According to r²SCAN + spin-orbit coupling, CoZr₆Cl₁₅ in Im3̄m has a coefficient α of the linear-in-k spin splitting in the conduction band of 0.00 eV Å.
At the r²SCAN + spin-orbit coupling level, ordered SrZr₀.₅Ti₀.₅O₃ in Fm3̄m shows a coefficient α of the linear-in-k spin splitting in the conduction band of 0.00 eV Å.
According to r²SCAN + spin-orbit coupling, K₂LiScBr₆ in Fm3̄m has a coefficient α of the linear-in-k spin splitting in the conduction band of 0.00 eV Å.
At the r²SCAN + spin-orbit coupling level, Rb₂LiScCl₆ in Fm3̄m shows a coefficient α of the linear-in-k spin splitting in the conduction band of 0.00 eV Å.
At the r²SCAN + spin-orbit coupling level, cubic BaTiO₃ shows a coefficient α of the linear-in-k spin splitting in the conduction band of 0.00 eV Å.
According to r²SCAN + spin-orbit coupling, He₂CaZrF₆ in Fm3̄m has a coefficient α of the linear-in-k spin splitting in the conduction band of 0.00 eV Å.
According to r²SCAN + spin-orbit coupling, KTaO3 in Pm-3m has a coefficient α of the linear-in-k spin splitting in the conduction band of 0.00 eV Å.
According to r²SCAN + spin-orbit coupling, Rb2NaScBr6 in Fm-3m has a coefficient α of the linear-in-k spin splitting in the conduction band of 0.00 eV Å.
According to r²SCAN + spin-orbit coupling, Ca₃AsCl₃ in Pm3̄m has a coefficient α of the linear-in-k spin splitting in the conduction band of 0.00 eV Å.
At the r²SCAN + spin-orbit coupling level, cubic double perovskite Sr₂GaTaO₆ shows a coefficient α of the linear-in-k spin splitting in the conduction band of 0.00 eV Å.
According to r²SCAN + spin-orbit coupling, ordered SrSe₀.₂₅S₀.₇₅ in Pm3̄m has a coefficient α of the linear-in-k spin splitting in the conduction band of 0.00 eV Å.